Simulation summary

Task: estimate the SevenNet-0 (machine-learned potential) result for Ti3C2V in P63/mmc.
Answer: ΔH_f -0.57 eV atom⁻¹

Task: estimate the DFT (LDA) result for Be2Cd2S3Te in R3m (remark: doubtful: it includes the strain energy of another functional's geometry).
Answer: ΔH_f -0.61 eV atom⁻¹

Q: What does RPA@PBEsol give for CoRuAg in I4mm (remark: doubtful: it includes the strain energy of another functional's geometry)?
A: The ΔH_f is 0.41 eV atom⁻¹.

Q: What does DFT (LDA) give for Mn3FeRh2 in P4/mmm (remark: doubtful: it includes the strain energy of another functional's geometry)?
A: The ΔH_f is 0.30 eV atom⁻¹.

Task: estimate the optB88-vdW result for AgBTeSe in I2_12_12_1 (remark: doubtful: it includes the strain energy of another functional's geometry).
Answer: ΔH_f 0.08 eV atom⁻¹

Task: estimate the DFT (r2SCAN) result for Ga3Al2P3Sb2 in Imm2.
Answer: ΔH_f -0.42 eV atom⁻¹

Q: What does BEEF-vdW give for La2AuCu in Fm-3m?
A: The ΔH_f is -0.48 eV atom⁻¹.

Q: What does DFT (LDA) give for YNiGa2Al4 in P4/mmm?
A: The ΔH_f is -0.52 eV atom⁻¹.

Q: What does hybrid DFT (HSE06) give for HgMgZnS3 in Cm?
A: The ΔH_f is -0.91 eV atom⁻¹.

Task: estimate the DFT (r2SCAN) result for Pb2C in I-4m2.
Answer: ΔH_f 1.02 eV atom⁻¹

Task: estimate the optB88-vdW result for ZrAuAg2 in I-4m2 (remark: doubtful: it includes the strain energy of another functional's geometry).
Answer: ΔH_f -0.24 eV atom⁻¹

Q: What does AM05 give for magnesium metastannate (MgSnO3) in C2/m (remark: doubtful: it includes the strain energy of another functional's geometry)?
A: The ΔH_f is -2.06 eV atom⁻¹.

Q: What does DFT-PBEsol give for CaYTeSe in R3m?
A: The ΔH_f is -1.72 eV atom⁻¹.

Q: What does r²SCAN-L give for ScGa3Al2 in P-3m1?
A: The ΔH_f is -0.22 eV atom⁻¹.

Q: What does MACE-MPA-0 (machine-learned potential) give for MgZn3Se3Te in P3m1?
A: The ΔH_f is -0.78 eV atom⁻¹.

Task: estimate the DFT-PBEsol result for In2GaBSb4 in Pmm2.
Answer: ΔH_f 0.16 eV atom⁻¹